## La2 Mg2 Ni15 [R-3m]
DFT-r2SCAN results
nearest neighbours (Ni–Ni): 2.41 Å
nearest neighbours (Mg–Mg): 2.51 Å
nearest neighbours (La–Ni): 2.99 Å

## Ca1 Cu1 S2 Sc1 Te1 [Cmcm]
DFT-r2SCAN results
nearest neighbours (Cu–S): 2.28 Å
nearest neighbours (Cu–Te): 2.57 Å
nearest neighbours (Sc–S): 2.62 Å
nearest neighbours (Ca–S): 2.90 Å

## Cl8 Na1 Pu1 Sn2 [P-1]
r2SCAN+U results
nearest neighbours (Sn–Cl): 2.56 Å
nearest neighbours (Pu–Cl): 2.73 Å
nearest neighbours (Na–Cl): 2.83 Å

## Ag2 Bi1 Cl5 [C2/c]
r2SCAN+rVV10 results
nearest neighbours (Ag–Cl): 2.60 Å
nearest neighbours (Bi–Cl): 2.69 Å

## Sm2USe5 [Pnma]
r2SCAN+rVV10 results
nearest neighbours (U–Se): 2.77 Å
nearest neighbours (Sm–Se): 2.97 Å

## Al4 Ir1 Ni2 Ru1 [R-3m]
DFT-r2SCAN results
nearest neighbours (Ni–Al): 2.53 Å
nearest neighbours (Ru–Al): 2.53 Å
nearest neighbours (Ir–Al): 2.55 Å

## Ni1 Sc2 Se1 [Cmcm]
DFT-r2SCAN results
nearest neighbours (Ni–Ni): 2.49 Å
nearest neighbours (Sc–Ni): 2.62 Å
nearest neighbours (Sc–Se): 2.73 Å

## Ag7 Au3 Ga1 [P3m1]
DFT-r2SCAN results
nearest neighbours (Au–Ga): 2.73 Å
nearest neighbours (Ag–Ag): 2.84 Å
nearest neighbours (Ag–Au): 2.85 Å

## dioptase (CuSiO3·H2O)
DFT-r2SCAN results
nearest neighbours (H–O): 0.97 Å
nearest neighbours (Si–O): 1.61 Å
nearest neighbours (Cu–O): 1.94 Å

## Ga1 O5 Sr1 U1 [C2/c]
r2SCAN+U results
nearest neighbours (Ga–O): 1.85 Å
nearest neighbours (U–O): 2.12 Å
nearest neighbours (Sr–O): 2.45 Å

## Pt6CuZn5 [Immm]
DFT-r2SCAN results
nearest neighbours (Pt–Zn): 2.63 Å
nearest neighbours (Pt–Cu): 2.66 Å

## Ca1 Ce2 Cs2 S6 [C2/m]
r2SCAN+rVV10 results
nearest neighbours (Ce–S): 2.73 Å
nearest neighbours (Ca–S): 2.84 Å
nearest neighbours (Cs–S): 3.50 Å

## Ba3 La3 Sc1 Te8 [R-3m]
r2SCAN+rVV10 results
nearest neighbours (Sc–Te): 3.03 Å
nearest neighbours (La–Te): 3.23 Å
nearest neighbours (Ba–Te): 3.41 Å

## Au1 Ca4 Cu1 [C2/c]
DFT-r2SCAN results
nearest neighbours (Ca–Cu): 2.94 Å
nearest neighbours (Ca–Au): 3.05 Å

## Cu2IrGa [P4/mmm]
DFT-r2SCAN results
nearest neighbours (Cu–Cu): 2.57 Å
nearest neighbours (Ir–Ga): 2.57 Å

## Bi1 Br6 Na1 Sr1 [P-31c]
r2SCAN+rVV10 results
nearest neighbours (Bi–Br): 2.87 Å
nearest neighbours (Na–Br): 2.98 Å
nearest neighbours (Sr–Br): 3.03 Å

## Ni1 Se4 Th5 [I4/m]
r2SCAN+rVV10 results
nearest neighbours (Ni–Th): 2.79 Å
nearest neighbours (Th–Se): 2.97 Å

## Ag3 F8 Zr1 [Pm-3m]
DFT-r2SCAN results
nearest neighbours (Zr–F): 2.14 Å
nearest neighbours (Ag–F): 2.44 Å

## CuPtCl5 [C2/c]
r2SCAN+U+rVV10 results
nearest neighbours (Cu–Cl): 2.23 Å
nearest neighbours (Pt–Cl): 2.34 Å

## Co1 Ni3 [P4/nmm]
DFT-r2SCAN results
nearest neighbours (Ni–Ni): 2.45 Å
nearest neighbours (Co–Co): 2.46 Å

## wurtzite manganous oxide [P63mc]
r2SCAN+U results
nearest neighbours (Mn–O): 2.05 Å

## Y2C2F [C2/c]
DFT-r2SCAN results
nearest neighbours (C–C): 1.38 Å
nearest neighbours (Y–C): 2.30 Å
nearest neighbours (Y–F): 2.43 Å

## Al1 Fe1 Mn2 [Pmm2]
DFT-r2SCAN results
nearest neighbours (Fe–Al): 2.52 Å
nearest neighbours (Mn–Mn): 2.58 Å

## Al3 Nb12 V1 [Pmmm]
DFT-r2SCAN results
nearest neighbours (Nb–Nb): 2.53 Å
nearest neighbours (Nb–V): 2.86 Å
nearest neighbours (Nb–Al): 2.89 Å

## La2 Pu1 Se4 Th1 [P2/m]
r2SCAN+rVV10 results
nearest neighbours (Pu–Se): 2.95 Å
nearest neighbours (Th–Se): 2.97 Å
nearest neighbours (La–Se): 3.02 Å

## Cs2Ce2TeS3 [P3m1]
r2SCAN+rVV10 results
nearest neighbours (Ce–S): 2.89 Å
nearest neighbours (Ce–Te): 3.17 Å
nearest neighbours (Cs–S): 3.52 Å

## YbPu(PO4)2 [C2]
DFT-r2SCAN results
nearest neighbours (P–O): 1.53 Å
nearest neighbours (Yb–O): 2.34 Å
nearest neighbours (Pu–O): 2.39 Å

## La3Ni3Sb4 [I-43d]
DFT-r2SCAN results
nearest neighbours (Ni–Sb): 2.69 Å
nearest neighbours (La–Ni): 2.99 Å

## Ba3Sr3Sb2N2 [P63/mmc]
r2SCAN+rVV10 results
nearest neighbours (Sr–N): 2.58 Å
nearest neighbours (Ba–N): 2.68 Å
nearest neighbours (Ba–Sb): 3.71 Å
nearest neighbours (Sr–Sb): 3.71 Å

## Pt9 Rh1 Sn2 [P4/mmm]
DFT-r2SCAN results
nearest neighbours (Pt–Pt): 2.78 Å
nearest neighbours (Rh–Pt): 2.78 Å
nearest neighbours (Pt–Sn): 2.82 Å

## Cu3V4O12 [Cm]
r2SCAN+U results
nearest neighbours (V–O): 1.74 Å
nearest neighbours (Cu–O): 1.94 Å

## Co4 Fe5 Ge1 [C2/m]
DFT-r2SCAN results
nearest neighbours (Fe–Co): 2.43 Å
nearest neighbours (Fe–Fe): 2.46 Å
nearest neighbours (Fe–Ge): 2.48 Å